Simulation summary

formula  symmetry  case  theory  remark  result
rock-salt AgCl  Fm-3m  -3% biaxial strain in the (110) plane  PET-OMAD-S (machine-learned potential)  -  E_strain 4.505 meV per atom; mean biaxial stress (tension positive) -1.151 GPa
RuNiSi₂  P2₁, monoclinic  -3% uniaxial strain parallel to [001]  DFT-PBEsol  -  E_strain 9.572 meV per atom; stress along the uniaxial loading direction (positive for tension) -8.622 GPa
Ga₇AlP₃As₅  Pm, monoclinic  +2% biaxial strain in (001), no Poisson relaxation  PET-OMAD-S (machine-learned potential)  -  E_strain 8.986 meV per atom; mean biaxial stress (tension positive) 3.168 GPa
SnSi₇  Pm, monoclinic  under biaxial strain of -1% in the (001) plane  GFN1-xTB (tight binding)  -  E_strain 2.293 meV per atom; mean biaxial stress (tension positive) -1.589 GPa
Ge₃Si₃N₈  C2, monoclinic  under biaxial strain of +2.25% in the (010) plane  DFT-PBE  -  E_strain 9.836 meV per atom; mean biaxial stress (tension positive) 6.897 GPa
Ge3Si2C  Imm2  +3% uniaxial strain along [001], other dimensions held  DFT (LDA)  doubtful  E_strain 8.128 meV per atom
HfZrTi2O8  C222  -1% uniaxial strain along [010]  DFT-PBEsol  -  E_strain 0.576 meV per atom; stress along the uniaxial loading direction (positive for tension) -1.262 GPa
ReO3-type WO₃  -  -1% uniaxial strain parallel to [110]  PET-OMAD-S (machine-learned potential)  -  E_strain 0.960 meV per atom; stress along the uniaxial loading direction (positive for tension) -2.203 GPa
SnGeGaSb₃Te₈  Pm, monoclinic  -2.4% uniaxial strain parallel to [010]  DFT (LDA)  doubtful  E_strain 2.861 meV per atom
cubic CaF₂  -  +3% uniaxial strain parallel to [001]  revPBE+D3(BJ)  -  E_strain 5.337 meV per atom; stress along the uniaxial loading direction (positive for tension) 3.951 GPa
HInO₂  Pmn2₁, orthorhombic  under biaxial strain of -1.2% in the (001) plane  PET-OMat-S (machine-learned potential)  -  E_strain 2.040 meV per atom; mean biaxial stress (tension positive) -2.658 GPa
SnSi2O6  C2  +2% uniaxial strain along [100], other dimensions held  PET-OMAD-S (machine-learned potential)  -  E_strain 0.860 meV per atom; stress along the uniaxial loading direction (positive for tension) 0.957 GPa